With HSE06 hybrid DFT, we obtain for the (F_i–Mg_Si) defect complex in 4H-carborundum (4H polytype, charge 0, spin 1/2, on the quasi-cubic site of Si, about Cs symmetry, nucleus: C with 3 Si at 1.81 to 1.83 Å and 1 Mg at 2.02 Å, 3.61 Å from the atom with the most spin, mean of 2 alike) a principal ¹³C hyperfine value (smallest in size) of -0.56 MHz, a principal ¹³C hyperfine value (middle in size) of -0.61 MHz, a principal ¹³C hyperfine value (largest in size) of 11.0 MHz and a core-polarization part of the isotropic ¹³C hyperfine coupling of -4.18 MHz.